Calculated properties

Crystal  System  Theory  Remark  Result
amorphous mixed oxide of indium, gallium and zinc in the atomic proportions 3:2:1  In atom (neighbours O at 2.09, 2.11, 2.13, 2.17, 2.40 and 2.55 Å; nearest metal Zn at 2.80 Å; 4.37 Å from the defect) at an O vacancy (charge +1; the missing O was bonded to 1 In, 1 Ga and 1 Zn; nearest metals In at 2.2 Å, Ga at 2.5 Å, Zn at 2.6 Å, Zn at 2.7 Å and In at 3.4 Å)  r2SCAN  not checked against measurements; a learned potential made the glass; it may ionize in a larger cell; this method's Ga and In couplings were 30 to 70% too small in two measured radicals; the isotropic part lacks core polarization; this form is never the stable one in HSE06  isotropic ¹¹⁵In hyperfine coupling 298 MHz; principal ¹¹⁵In hyperfine value (smallest in size) 297 MHz; principal ¹¹⁵In hyperfine value (middle in size) 297 MHz; principal ¹¹⁵In hyperfine value (largest in size) 298 MHz
the reaction CH3O* → HCHO* + H* on Si-terminated hexagonal MoSi2(10-11)  -  r²SCAN+rVV10//rev-vdW-DF2  not checked against measurements  reaction energy (each species adsorbed separately) 0.09 eV
W native oxide, modeled as a-WO3 with 4.1 OH/nm²  reaction [C4H9S]* + MoCl5 → Cl* + [C4H9S]MoCl4 at a full inhibitor layer of butanethiol (bound by BuSH + OH* → C4H9S* + H2O; 4.1 per nm²), surface cell area 1.46 nm², p = 10 Pa  transition-state theory on rev-vdW-DF2//r²SCAN+rVV10  not checked against measurements; a lower path may exist; an unconfirmed saddle; one patch of a glass that a learned potential made; with estimated vibrations  Arrhenius activation energy of the reaction from the adsorbed state (400 °C) 1.01 eV; log10 of the rate constant of the reaction from the adsorbed state in s⁻¹ (400 °C) 4.9; log10 of the reaction probability per collision (400 °C) -8.6
c-BN  substitutional germanium impurity at the boron site, N_defect = 1e20 cm^-3, charge state +1, free-carrier scattering omitted  PBEsol (partly with r²SCAN force constants) + T-matrix and Boltzmann transport  the same calculation in r2SCAN missed its lab check on dopants that give free carriers; the defect's scattering is probably a little low; from a small supercell, whose images affect the defect strongly  reduction of the lattice thermal conductivity at 300 K 59 %; added thermal resistivity at 300 K 1.6 m K/kW